First-principles data

At the r2SCAN+SOC level, AlB3PNAs2 (Cm) (remark: doubtful: the cell and its end members may not have kept one structure) shows a ΔE_mix vs. Cmm2 AlB3P2As2 and Cmm2 AlB3N2As2 of 64.85 meV per atom.